Calculated properties

Ag1 Ca1 Pd2 Pt2 [Imm2, #44] by DFT-PBEsol -> compression modulus 150 GPa
Br1 Cl3 Cs1 Nb1 O1 [P1, #1] by PET-OMAD-S (machine-learned potential) -> compression modulus 9 GPa
Ba1 La2 Mg1 O5 [Immm, #71] by MACE-MPA-0 (machine-learned potential) -> compression modulus 111 GPa
Cu8 Ni1 Rh1 [P2/m, #10] by DFT-r2SCAN -> compression modulus 180 GPa
Fe2 Rh1 Ta1 [I4/mmm, #139] by DFT-r2SCAN -> compression modulus 206 GPa
SrPb2O2Cl2 [C2/m] by rVV10 -> compression modulus 29 GPa
TiNbAl4 [Amm2] by SevenNet-l3i5 (machine-learned potential) -> compression modulus 121 GPa
Lu3 Mg1 O1 [Pm-3m, #221] by DFT-PBEsol -> compression modulus 82 GPa
Ga1 In1 La2 [P4/mmm, #123] by DFT-HSE06 -> compression modulus 53 GPa
Al2 Ga3 In1 Sb6 [C222, #21] by DFT-PBEsol -> compression modulus 51 GPa
Mo6 Nb1 Ta1 [P4/mmm, #123] by DFT-PBEsol -> compression modulus 260 GPa
Au5 Y1 [P6/mmm, #191] by DFT-PBEsol -> compression modulus 141 GPa
Co1 Ir1 Si2 Sr1 [I-4m2, #119] by DFT-HSE06 -> compression modulus 95 GPa
Ag2 Li1 Nb1 S4 [P-42m, #111] by PET-OMat-S (machine-learned potential) -> compression modulus 22 GPa
Ga1 Hf2 Zn1 [P4/mmm, #123] by DFT-PBEsol -> compression modulus 121 GPa
Au2 Cs2 Te4 Th1 [C2/m, #12] by DFT-PBEsol -> compression modulus 18 GPa